formula	system	functional	remark	result
α-cristobalite SiO2(101) with 4.9 single silanols per nm²	etch step F2(g) → F (near the surface, with no covalent bond to it) + F (on the site's own Si), with none of the surface's bonds parted, where F isn't free, but shares its unpaired electron with O, 2.1 Å away (the first reaction of F2 near the Si-O back bond of (*O)3SiF), 1.63 nm² cell	transition-state theory on rev-vdW-DF2//r2SCAN+rVV10	r2SCAN+rVV10 missed its lab check on barriers; a lower path may exist; a spin crossing wasn't calculated; another bond may react more easily	log10 of the rate of passing over the activation barrier in s⁻¹ per available site, gas reactant at 1 Torr, 25 °C -12.1; log10 of the rate of passing over the activation barrier in s⁻¹ per available site, gas reactant at 1 Torr, 250 °C -5.6; log10 of the rate of passing over the activation barrier in s⁻¹ per available site, gas reactant at 1 Torr, 600 °C -1.9; log10 of the rate coefficient in s⁻¹ for crossing the activation barrier from the adsorbed state, 25 °C -5.0
H-covered Si(001)-2×1, strained by −3.0% in its plane	reaction Si3H8(g) + H* → SiH3* + Si2H6(g) (exchange with a surface group; the molecule's Si atom gives one of its own H atoms to the leaving group, and takes the surface's) at a surface Si atom, 2.22 nm² cell	transition-state theory on RPBE//r2SCAN+rVV10	not checked against measurements; a higher saddle may lie on the way; a lower path may exist	log10 of the gas-surface reaction rate in s⁻¹ per free site at a reactant gas pressure of 1 Torr and 400 °C -13.0; log10 of the gas-surface reaction rate in s⁻¹ per free site at a reactant gas pressure of 1 Torr and 600 °C -9.6; log10 of the gas-surface reaction rate in s⁻¹ per free site at a reactant gas pressure of 1 Torr and 800 °C -7.4; log10 of the gas-surface reaction rate in s⁻¹ per free site at a reactant gas pressure of 1 Torr and 1000 °C -5.9
otherwise H-covered Ge(001)-2×1	reaction SiH2I2(g) → SiH2I* + I* (dissociative adsorption) at the two atoms of one dimer (bare Ge and bare Ge), 2.56 nm² cell	transition-state theory on r2SCAN+rVV10	this method missed its lab check on barriers	log10 of the gas-surface reaction rate in s⁻¹ per free site at a reactant gas pressure of 1 Torr and 300 °C 4.0; log10 of the gas-surface reaction rate in s⁻¹ per free site at a reactant gas pressure of 1 Torr and 400 °C 3.4; log10 of the gas-surface reaction rate in s⁻¹ per free site at a reactant gas pressure of 1 Torr and 500 °C 3.0; lg(k/s⁻¹), adsorbed state → TS, at 300 °C 10.9; lg(k/s⁻¹), adsorbed state → TS, at 400 °C 11.1; lg(k/s⁻¹), adsorbed state → TS, at 500 °C 11.2
4H-SiC(0001) with bilayer-height steps and H termination away from the reaction site	reaction SiH2(g) + CH3* → CH2(SiH3)* (insertion in a surface bond) at a surface C atom at a step's edge, neighbouring C capped by H, 2.62 nm² simulation cell	transition-state theory on ωB97M-V//r2SCAN+rVV10	not checked against measurements; a structure isn't fully relaxed	log10 of the gas-surface reaction rate in s⁻¹ per free site at a reactant gas pressure of 1 Torr and 1100 °C -0.4; log10 of the gas-surface reaction rate in s⁻¹ per free site at a reactant gas pressure of 1 Torr and 1350 °C 0.2; log10 of the gas-surface reaction rate in s⁻¹ per free site at a reactant gas pressure of 1 Torr and 1600 °C 0.6
otherwise H-saturated Si(001)(2×1)	reaction Si2H6(g) → SiH3* + SiH3* (dissociative adsorption) at the two atoms of one dimer (bare Ge and bare Ge), slab model with a 2.36 nm² lateral cell	transition-state theory on ωB97M-V//r2SCAN+rVV10	r2SCAN+rVV10 missed its lab check on barriers	log10 of the gas-surface reaction rate in s⁻¹ per free site at a reactant gas pressure of 1 Torr and 400 °C -1.8; log10 of the gas-surface reaction rate in s⁻¹ per free site at a reactant gas pressure of 1 Torr and 600 °C -0.9; log10 of the gas-surface reaction rate in s⁻¹ per free site at a reactant gas pressure of 1 Torr and 800 °C -0.3; log10 of the gas-surface reaction rate in s⁻¹ per free site at a reactant gas pressure of 1 Torr and 1000 °C 0.1; lg(k/s⁻¹), adsorbed state → TS, at 400 °C 5.0; lg(k/s⁻¹), adsorbed state → TS, at 600 °C 6.7
NH₂/NH-terminated β-Si₃N₄(0001) (6.0 NH₂ nm⁻², 6.0 NH nm⁻²)	reaction N-Zr(C5H5)(NMe2)2* + NH3 → N-Zr(C5H5)(NH2)(NMe2)* + HNMe2 (co-reactant's ligand exchange; following N-H* + ZrCp(NMe2)3 → N-Zr(C5H5)(NMe2)2* + HNMe2; the grafted Zr is bonded to one NH of the surface), slab model with a 1.50 nm² lateral cell	transition-state theory on r2SCAN+rVV10	this method missed its lab check on barriers	log10 of the gas-surface reaction rate in s⁻¹ per free site at a reactant gas pressure of 1 Torr and 100 °C -2.1; log10 of the gas-surface reaction rate in s⁻¹ per free site at a reactant gas pressure of 1 Torr and 200 °C -1.2; log10 of the gas-surface reaction rate in s⁻¹ per free site at a reactant gas pressure of 1 Torr and 300 °C -0.6; log10 of the gas-surface reaction rate in s⁻¹ per free site at a reactant gas pressure of 1 Torr and 400 °C -0.2; lg(k/s⁻¹), adsorbed state → TS, at 100 °C 5.0; lg(k/s⁻¹), adsorbed state → TS, at 200 °C 6.8
mixed-dimer (2×4) reconstruction of otherwise bare GaP(001)	reaction H2(g) + CH3* → H* + CH4(g) (exchange with a surface group; the molecule's H atom bonds to the surface group's C atom, and the rest of the molecule stays on the surface) at a surface Ga atom, neighbouring P capped by H, 2.36 nm² simulation cell	transition-state theory on RPBE//r2SCAN+rVV10	not checked against measurements	log10 of the gas-surface reaction rate in s⁻¹ per free site at a reactant gas pressure of 1 Torr and 400 °C -10.6; log10 of the gas-surface reaction rate in s⁻¹ per free site at a reactant gas pressure of 1 Torr and 550 °C -8.0; log10 of the gas-surface reaction rate in s⁻¹ per free site at a reactant gas pressure of 1 Torr and 700 °C -6.1
hydroxylated monoclinic HfO₂(001) surface with a bridging OH density of 7.6 nm⁻²	reaction O-H* + Si2Cl6 → O-Si(SiCl3)Cl2* + HCl (first ligand exchange; SiCl3 = trichlorosilyl), slab model with a 1.06 nm² lateral cell	transition-state theory on rev-vdW-DF2//r2SCAN+rVV10	r2SCAN+rVV10 missed its lab check on barriers; a higher saddle may lie on the way; a lower path may exist	log10 of the gas-surface reaction rate in s⁻¹ per free site at a reactant gas pressure of 1 Torr and 400 °C -0.1; lg(k/s⁻¹), adsorbed state → TS, at 100 °C -9.1; lg(k/s⁻¹), adsorbed state → TS, at 200 °C -4.3; lg(k/s⁻¹), adsorbed state → TS, at 300 °C -1.3; lg(k/s⁻¹), adsorbed state → TS, at 400 °C 0.9